Calculated properties

Crystal  Symmetry  Case  Method  Result
Ni₃Fe₄(PO₄)₆  P1̄, No. 2  (001) facet, terminated by a half layer of O over FeO  r2SCAN+U  m_loc of the uppermost Fe sites 3.78 μB; m_loc of the uppermost Ni sites 1.70 μB
Ca₃CoIrO₆  R3̄c, No. 167  (112̄0) facet, terminated by 2 Ca over 2 O  DFT (r2SCAN)  m_loc of the uppermost Co sites 2.63 μB; m_loc of the uppermost Ir sites 0.39 μB
CuB₄O₇ (copper tetraborate)  Cmcm, No. 63  (110) facet, terminated by BO over 3 O  DFT (r2SCAN)  m_loc of the uppermost Cu sites 0.70 μB
hcp Sc  P63/mmc  (10-11) surface, ending in Sc over Sc  DFT (r2SCAN)  m_loc of the uppermost Sc sites 0.60 μB
Zr3(AsO4)4(O2)2  P-1  (010) surface, ending in O over O and O  DFT (r2SCAN)  m_loc of the uppermost O sites 0.07 μB
FeSnF₆  P1̄, No. 2  (110) facet, terminated by F over 2 F  r2SCAN+U  m_loc of the uppermost Fe sites 3.42 μB
BiNiO(AsO₄)  P1̄, No. 2  (121̄) facet, terminated by O (out of 3 O) over Ni, BiO, As, O, 2 O (out of 3 O) and 3 O  r2SCAN+U  m_loc of the uppermost Ni sites 1.59 μB
CoNi₄  R3̄m, No. 166  (011̄2) facet, terminated by Ni over Ni and Co  DFT (r2SCAN)  m_loc of the uppermost Ni sites 0.89 μB; m_loc of the uppermost Co sites 2.03 μB
fcc palladium  -  (100) facet, terminated by Pd over Pd  DFT (r2SCAN)  m_loc of the uppermost Pd sites 0.32 μB
CoGa2Se4  I-4  (001) surface, ending in half a plane of Ga over 2 Se  DFT (r2SCAN)  m_loc of the uppermost Co sites 2.21 μB
Sc₂CrC₃  Pbam, No. 55  (100) facet, terminated by Sc (out of ScC) over Cr, C, C (out of ScC), C, 2 Sc, C and ScC  DFT (r2SCAN)  m_loc of the uppermost Cr sites 2.32 μB
ThCr2Si2-type LaCo₂P₂  -  (001) facet, terminated by a half layer of La over P  DFT (r2SCAN)  m_loc of the uppermost Co sites 0.62 μB
Ag₃MgF₆  P2₁/c, No. 14  (001) facet, terminated by Ag over F  DFT (r2SCAN)  m_loc of the uppermost Ag sites 0.02 μB
infinite-layer SrCuO2  P4/mmm  (100) surface, ending in half a plane of CuO over SrO  DFT (r2SCAN)  m_loc of the uppermost Cu sites 0.31 μB
Heusler Co₂MnGa  -  (111) facet, terminated by a half layer of Mn over Co  DFT (r2SCAN)  m_loc of the uppermost Mn sites 3.81 μB; m_loc of the uppermost Co sites 1.62 μB
CrSb(PO₄)₂  P2₁/m, No. 11  (101̄) facet, terminated by O over 2 O  r2SCAN+U  m_loc of the uppermost Cr sites 2.34 μB
ZnCoPdO₄  Imma, No. 74  (011) facet, terminated by a half layer of Pd over Zn  DFT (r2SCAN)  m_loc of the uppermost Pd sites 0.62 μB
double perovskite barium manganese tungstate  -  (100) facet, terminated by a half layer of Ba over O  r2SCAN+U  m_loc of the uppermost Mn sites 4.03 μB
Co₃Ga₄  R3̄m, No. 166  (101̄1) facet, terminated by Ga over Co, Ga, Co, Ga and Co  DFT (r2SCAN)  m_loc of the uppermost Co sites 1.56 μB
Yb₂Ru₂O₇ (ytterbium ruthenate)  Fd3̄m, No. 227  (100) facet, terminated by a half layer of Yb₂Ru₂ over O  DFT (r2SCAN)  m_loc of the uppermost Yb sites 0.62 μB; m_loc of the uppermost Ru sites 0.36 μB
SrFeP2O7  P21/c  (011) surface, ending in Sr over half a plane of O, Fe and O  r2SCAN+U  m_loc of the uppermost Fe sites 3.33 μB
TiTaO₄  I4₁md, No. 109  (100) facet, terminated by O over TiTaO₂  r2SCAN+U  m_loc of the uppermost Ti sites 0.64 μB
U₃Ni₄Si₄  Immm, No. 71  (011) facet, terminated by a half layer of U over Ni and Si  DFT (r2SCAN)  m_loc of the uppermost U sites 2.55 μB
SrRh₂O₆  P3̄1m, No. 162  (101̄0) facet, terminated by a half layer of SrO₂ over Rh  DFT (r2SCAN)  m_loc of the uppermost Rh sites 0.64 μB
rokühnite (FeCl₂·2H₂O)  -  (010) facet, terminated by 2 H over O and FeCl₂  r2SCAN+U+rVV10  m_loc of the uppermost Fe sites 3.41 μB
CuMnVO4  Cmcm  (010) surface, ending in half a plane of O over Cu, V, 2 O, 2 Mn, 2 O, V, Cu and 4 O  r2SCAN+U  m_loc of the uppermost Mn sites 4.16 μB
alpha-AgF2  Pbca  (100) surface, ending in half a plane of F over half a plane of Ag, F, half a plane of F and Ag  DFT (r2SCAN)  m_loc of the uppermost Ag sites 0.52 μB
MnCoAs  Pnma  (001) surface, ending in Mn over As  DFT (r2SCAN)  m_loc of the uppermost Mn sites 4.08 μB; m_loc of the uppermost Co sites 1.15 μB
Ce₂IrIn₈  P4/mmm, No. 123  (113) facet, terminated by 2 In over CeIn  DFT (r2SCAN)  m_loc of the uppermost Ce sites 1.07 μB
Sr3Fe2O5  Immm  (011) surface, ending in half a plane of Sr over O, Sr and O  r2SCAN+U  m_loc of the uppermost Fe sites 3.17 μB
Ca₂ScRuO₆  P2₁/c, No. 14  (101̄) facet, terminated by O over O and O  DFT (r2SCAN)  m_loc of the uppermost Ru sites 1.36 μB
KNa₂FeO₃  Pnma, No. 62  (110) facet, terminated by KFeO over Na₄O₄  r2SCAN+U  m_loc of the uppermost Fe sites 3.52 μB